Computed values

Q: What does r2SCAN+U give for europium magnesium molybdenum oxide (EuMg3Mo6O16) (Pm)?
A: The energy of formation is -2.3 eV/atom.

Task: estimate the r2SCAN+rVV10 result for Tb6PtI10 (P-1) (remark: 4f moments left out).
Answer: net moment 0.0 μB/atom